{"formula": "monoclinic Al5NAs4", "sg": "Cm, monoclinic", "case": "neutral arsenic-on-aluminum antisite (As_Al) (site 2 of 5), 50-atom simulation cell, with respect to the elemental phases", "xc": "MS1", "remark": "doubtful: it includes the strain energy of another functional's geometry", "defect formation enthalpy ΔHf [eV]": 2.66}
{"formula": "Ti2TaMoS8", "sg": "Imm2", "case": "neutral S vacancy (site 1 of 4), 24-atom cell, from the pure elements", "xc": "rev-vdW-DF2", "remark": "doubtful: it includes the strain energy of another functional's geometry", "defect formation enthalpy ΔHf [eV]": 3.34}
{"formula": "trigonal Sr2OsO6", "sg": "P-3, trigonal", "case": "neutral native oxygen interstitial (O_i), 27-atom simulation cell, with respect to the elemental phases", "xc": "WC", "remark": "doubtful: it includes the strain energy of another functional's geometry", "defect formation enthalpy ΔHf [eV]": 1.04}
{"formula": "TaPt", "sg": "P4/nmm", "case": "neutral Ta vacancy, 32-atom cell, Pt-rich", "xc": "TM", "remark": "doubtful: it includes the strain energy of another functional's geometry", "defect formation enthalpy ΔHf [eV]": 2.98}
{"formula": "tetragonal Ca2IrCuN", "sg": "P4/mmm, tetragonal", "case": "neutral boron interstitial (B_i), 30-atom simulation cell, with respect to the elemental phases", "xc": "HSE06", "remark": "doubtful: it includes the strain energy of another functional's geometry", "defect formation enthalpy ΔHf [eV]": 1.11}
{"formula": "tetragonal Mg2Pt9Sb", "sg": "P4/mmm, tetragonal", "case": "neutral vacant magnesium site (Va_Mg), 24-atom simulation cell, with respect to the elemental phases", "xc": "SOGGA", "defect formation enthalpy ΔHf [eV]": 3.62}
{"formula": "HfMnInS3", "sg": "Cmcm", "case": "neutral S vacancy (4-fold site), 36-atom cell, from the pure elements", "xc": "PBEsol", "remark": "not the ground state", "defect formation enthalpy ΔHf [eV]": 3.24}
{"formula": "K2SrSnCl6", "sg": "R3", "case": "neutral Li interstitial, 30-atom cell, from the pure elements", "xc": "PET-OMat-S (machine-learned potential)", "defect formation enthalpy ΔHf [eV]": -0.23}